Crystal	Symmetry	Method	Work function Φ [eV]	lab value
(130)-oriented Ti2CaO4 surface	Cmcm, #63	PBEsol	1.62	-
(001)-oriented CrB-type NbB surface	-	r2SCAN	3.41	NbB (Cmcm): work function 3.61 eV (298 K)